First-principles data

Compound, Space group, System, Method, Remark, Result
HfZr₃CN₂, "Imm2, No. 44", using the HfNb₃CN₂ cell parameters, PBEsol, -, electron-phonon coupling constant λ 0.776; electron MFP at 300 K 3.133 nm
PdGe, P213, -, PBEsol, -, electron-phonon coupling constant λ 0.399; electron MFP at 300 K 4.720 nm
TaRhRu₂, "I-4m2, No. 119", using the TaRhCu₂ cell parameters, r2SCAN, doubtful, electron-phonon coupling constant λ 0.517
Ca₂AgIn, "Fm-3m, No. 225", -, r2SCAN, -, electron-phonon coupling constant λ 0.468; electron MFP at 300 K 6.364 nm
Nb₃VCN₂, "Immm, No. 71", -, r2SCAN, -, electron-phonon coupling constant λ 0.918; electron MFP at 300 K 2.425 nm
NbTa₂Mo, "F-43m, No. 216", -, r2SCAN, -, electron-phonon coupling constant λ 0.715; electron MFP at 300 K 5.011 nm
AgCuAl, "Ama2, No. 40", -, r2SCAN, -, electron-phonon coupling constant λ 0.312; electron MFP at 300 K 17.93 nm
rutile IrO₂, -, "uniaxially strained by +2% along [100], zero transverse strain", PBEsol, -, electron-phonon coupling constant λ 0.158; electron MFP at 300 K 15.38 nm
CdLaY, "Cmcm, No. 63", -, r2SCAN, -, electron-phonon coupling constant λ 0.448; electron MFP at 300 K 3.401 nm
TaMoCuPt, "Pmmm, No. 47", using the TaMoIrPt cell parameters, PBEsol, -, electron-phonon coupling constant λ 0.623; electron MFP at 300 K 4.398 nm
IrPtAl2, Cmme, on the lattice of IrCuAl2, r2SCAN, -, electron-phonon coupling constant λ 0.355; electron MFP at 300 K 7.924 nm
Nb₂CuSi₂, "Immm, No. 71", -, r2SCAN, -, electron-phonon coupling constant λ 0.375; electron MFP at 300 K 6.225 nm
RhNiAl2, Cm, -, r2SCAN, -, electron-phonon coupling constant λ 0.264; electron MFP at 300 K 11.45 nm
VIr₇, "Fm-3m, No. 225", -, r2SCAN, -, electron-phonon coupling constant λ 0.422; electron MFP at 300 K 7.703 nm
TiMoCu, "P4/nmm, No. 129", -0.75% (100) biaxial strain, PBEsol, -, electron-phonon coupling constant λ 0.265; electron MFP at 300 K 10.14 nm
W₇Cu, "C2/m, No. 12", -, r2SCAN, -, electron-phonon coupling constant λ 0.296; electron MFP at 300 K 10.57 nm